Computed values

InN, Zr(In) defect, defect charge +1, conc. 1E20 cm-3, w/o free-carrier scattering, directional avg. by PBEsol (partly with r²SCAN force constants) + T-matrix and Boltzmann transport (remark: the same calculation in r2SCAN missed its lab check on dopants that give free carriers; the host's gap nearly or wholly closes in this functional) → lattice thermal conductivity at room temperature with defect scattering from the mass difference only 100 W/m·K
aqueous In-O scission with H2O2 as the etching species (no O-O cleavage, In(OH)2(H2O)-OIn(OH)2(H2O) cluster for In2O3), 3 additional explicit H₂O, etchant at 1 mol L⁻¹, path starting with binding of the new group at the metal center by ωB97M-V/SMD//B3LYP-D4 (remark: this method missed its lab check; includes the metal's uptake of water; the metal may hold too few waters; forms with a further bridge, which can be much lower, were left out) → ΔE_elec of the reactant complex vs. separated reactants -116.8 kJ mol⁻¹, relative electronic energy of TS1 (In–O formation and H transfer, separated reactants set to zero) -90.1 kJ mol⁻¹, relative electronic energy of the intermediate with the bond uncleaved and a new ligand other than water at the metal center (separated reactants = 0) -118.2 kJ mol⁻¹, Eel(TS2, In–O cleavage) − Eel(separated reactants) -87.8 kJ mol⁻¹, electronic energy of the post-reaction complex with respect to the separated reactants -87.4 kJ mol⁻¹
B-Nb2O5, Ar(i) defect, at the chemical-potential limit giving the lowest formation energy, Δμ(Ar) = 0 eV (elemental reference) by r²SCAN with HSE06 band edges (remark: a lower state may be missing; the guest may have taken a host atom's site; not checked against measurements) → E_form at the VBM (q = +3) -0.84 eV, E_form at the VBM (q = +2) 0.80 eV
gas-phase oxidative addition RhCp(CO) + H2S → RhHCp(SH)(CO) by ωB97X-D3(BJ) → Hirshfeld charge of Rh in the first reactant 0.22 e, length of the reacting S–H bond in the second reactant 1.34 Å, MBO of the reacting S–H bond in reactant 2 0.99, q_Hirshfeld(S) in reactant 2 -0.13 e